Computed values

We ran optB88-vdW//rev-vdW-DF2 on cyclo[CH(O)CHCH$_{2}$CH$_{2}$CHCH]_ads → cyclo[CH(O)CHCHCH$_{2}$CHCH]_ads + H_ads at the iridium (100) surface (remark: not checked against measurements) and found that its reaction energy (each species adsorbed separately) is -0.48 eV.